K2Sn2O3 (I213), carriers: holes; a thermal average over PBEsol's bands (fitted to HSE06's); valence-band conductivity effective mass based on HSE06 bands 0.267 m₀
Be4Te3S (I-42m), carriers: holes; a thermal average over PBEsol's bands (fitted to HSE06's, with spin-orbit coupling); valence-band conductivity effective mass based on HSE06 bands 0.545 m₀
PtGeS (P2$_1$3, #198), carriers: both; a thermal average over PBEsol's bands (fitted to HSE06's, with spin-orbit coupling); valence-band conductivity effective mass based on HSE06 bands 0.347 m₀
CaAl2Si2-type BaMg$_2$As$_2$ (P$\bar{3}$m1, #164), carriers: holes; a thermal average over PBEsol's bands (fitted to HSE06's, with spin-orbit coupling); valence-band conductivity effective mass based on HSE06 bands 0.569 m₀
Be2TeSe (I-42d), carriers: holes; a thermal average over PBEsol's bands (fitted to HSE06's, with spin-orbit coupling); valence-band conductivity effective mass based on HSE06 bands 0.527 m₀
GaSbSe (Pnma), carriers: holes; a thermal average over PBEsol's bands (fitted to HSE06's, with spin-orbit coupling); valence-band conductivity effective mass based on HSE06 bands 0.432 m₀
Rb3KAu3Br (R-3m), carriers: holes; a thermal average over PBEsol's bands (fitted to HSE06's); valence-band conductivity effective mass based on HSE06 bands 0.241 m₀
WMoSe3S (P3m1), carriers: holes; a thermal average over PBEsol's bands (fitted to HSE06's, with spin-orbit coupling); valence-band conductivity effective mass based on HSE06 bands 0.561 m₀